Calculated properties

Crystal, Symmetry, System, Functional, Remark, A_iso(⁶⁹Ga) [MHz], Anisotropic part (A∥ − a_iso)/2 of the ⁶⁹Ga hyperfine interaction [MHz]
indium gallium zinc oxide (InGaZnO4), P2/m, "Ga_{Zn}-Zn_{Ga} complex, Ga and Zn ordered in rows, charge +1, spin 1/2, about C1 symmetry, nucleus: Ga with 5 O at 1.88 to 2.01 Å, 1.95 Å from the atom with the most spin", r²SCAN on HSE06 geometries, the isotropic part lacks core polarization; in a test radical the isotropic part was over 25% off the all-electron value, -60.5, -0.97
β-Ga2O3, C2/m, "interstitial O, charge -1, spin 1/2, about Ci symmetry, nucleus: Ga with 4 O at 1.83 to 1.91 Å, 4.58 Å from the atom with the most spin, mean of 2 alike", DD-PBE0 on HSE06 geometries, this charge is never the stable one; the isotropic part lacks core polarization, -5.90, 0.39
gallium(III) nitride (GaN), -, "N_{i} defect, charge 0, spin 1/2, about Cs symmetry, nucleus: Ga with 4 N at 1.97 to 2.07 Å, 3.41 Å from the atom with the most spin", r²SCAN on HSE06 geometries, the isotropic part lacks core polarization; in a test radical the isotropic part was over 25% off the all-electron value, -16.1, 0.08
gallium(III) phosphide (GaP), -, "Ga_{i} defect, charge 0, spin 1/2, about Cs symmetry, nucleus: Ga with 4 P at 2.33 to 2.38 Å, 2.93 Å from the atom with the most spin", HSE06, this charge is never the stable one; the state is in doubt; the isotropic part lacks core polarization, 74.6, 0.54
gallium(III) arsenide (GaAs), -, "V_{As}-V_{Ga} complex, charge +1, spin 1/2, about Cs symmetry, nucleus: Ga with 4 As at 2.44 to 2.50 Å, 5.91 Å from the atom with the most spin, mean of 2 alike", r²SCAN on HSE06 geometries, sensitive to the k-mesh; the isotropic part lacks core polarization; in a test radical the isotropic part was over 25% off the all-electron value, 45.9, 7.30